First-principles data

compound, system, method, remark, result
monoclinic gallium(III) oxide, tungsten at an interstitial site, r2SCAN with HSE06 band edges, "a lower state may be missing; spin-orbit coupling matters here, and is left out; less sure for a partly filled d or f shell; an unsure finite-size correction; the host's gap may be too narrow", transition level ε(6+/5+) measured from the VBM 1.48 eV; transition level ε(6+/5+) measured down from the CBM 2.71 eV; transition level ε(5+/4+) measured from the VBM 2.15 eV; transition level ε(5+/4+) measured down from the CBM 2.05 eV; transition level ε(4+/3+) measured from the VBM 2.70 eV; transition level ε(4+/3+) measured down from the CBM 1.49 eV
bare anatase TiO2(101), "ordered monolayer of the phosphonic acid C11H25O3P (R-PO(OH)2 → RPO3H* + H*, R = undecyl, H* on a surface anion), 2.58 molecules per nm², 1 per cell", rev-vdW-DF2, this kind of calculation missed its lab check; such tilts were far too large, tail-group tilt (from surface normal) 64 deg
"indium zinc oxide (amorphous, 1 In per 3 Zn)", "O atom (bonded to 2 In and 2 Zn; 3.77 Å from the defect) at an O vacancy (charge +2; the missing O was bonded to 1 In and 3 Zn; nearest metals Zn at 1.9 Å, In at 2.6 Å, Zn at 2.7 Å, Zn at 2.7 Å and Zn at 3.1 Å)", r2SCAN meta-GGA, "not checked against measurements; a learned potential made the glass; without the cell's charged background, about 0.2 eV higher per unit of positive charge; with the core hole its sign may differ", O 1s XPS binding energy shift (initial-state approximation) referenced to the mean of all O sites in the defect-free film 0.38 eV; defect-induced initial-state shift in the O 1s binding energy of the same atom -0.07 eV
gas-phase reaction Al(EtCp)I2 → Al(CH3)I2 + cyclo[C(CH2)CHCHCHCH], -, r2SCAN+rVV10//PBE0-D3(BJ), not checked against measurements, enthalpy change for the reaction at 298 K 162.4 kJ/mol